DFT results

PBE+D3(BJ) predicts that a two-dimensional crystal of ordered InSe0.5S0.5 [P3m1, #156] (1-layer-thick film) (remark: doubtful) has an EA of 4.4 eV.
rev-vdW-DF2 predicts that AlBCO [P3m1, #156] has a K0 of 98 GPa.
PBEsol+D3(BJ) gives Al3Ga2In3P8 [Cm, #8] a theoretical band gap Eg of 1.3 eV.
PBE+D3(BJ) predicts that a substitutional vanadium impurity at the Hf site in HfTe2 [P-3m1, #164] (1/9 substitution) (remark: doubtful) has a substitutional energy of 1.8 eV.
GGA-PBEsol predicts that AlIn2P3 [P-3m1, #164] has an a of 3.765 Å and a lattice parameter c of 9.219 Å.
r2SCAN+D4 gives ordered Al0.25In0.75Sb [Pm-3m, #221] (remark: doubtful: it includes the strain energy of another functional's geometry) an enthalpy of mixing ΔH_mix from the Fm-3m end members InSb and AlSb of 25.87 meV atom⁻¹.
GGA-PBEsol gives Co2ThSi2(100) [I4/mmm, #139] (thickness t = 4.0 Å) a net magnetic moment μ of 0.0 μ_B/atom.
GGA-PBE gives the (010) surface of Nb2O5 [Pmmn] (19.3 Å film) (remark: doubtful: it includes the strain energy of another functional's geometry) a specific surface energy of 0.5 J/m^2.
MACE-MPA-0 (machine-learned potential) gives Bi2Pt [I4/mmm, #139] a formation enthalpy of -0.1 eV per atom.
GGA-PBEsol gives TaHf2C3 [P-3m1, #164] a lowest optical-branch frequency at the BZ center (negative for an imaginary mode) of 106.8 1/cm.
GGA-PBE gives the (010) surface of TaNb2N3 [Cm] (5.9 Å film) a density of states N(E) averaged over approximately EF ± 0.2 eV of 0.606 states/eV per atom.
SevenNet-0 (machine-learned potential) predicts that WTiN [P3m1, #156] has a K0 of 284 GPa.
GGA-PBEsol gives GaScO3(100) [C2/m, #12] (thickness t = 18.8 Å) an E_vac − E_VBM of 6.5 eV.
r2SCAN+D3(BJ) gives MoWTaS6 [Cm, #8] an a of 16.80 Å, a unit cell dimension b of 3.233 Å, a lattice parameter c of 6.338 Å, a ρ of 6.599 g cm⁻³, a mean nearest-neighbor separation of 2.408 Å and a lattice parameter β (conventional cell) of 107.2 deg.
PBE+D3(BJ) gives a two-dimensional crystal of ordered WSe1.75S0.25 [R3m, #160] (2 layers thick) a theoretical band gap Eg of 1.3 eV.
LDA gives a sheet of LuTlAsCl [R3m] (2 layers) (remark: doubtful) an E_vac − E_VBM of 5.3 eV.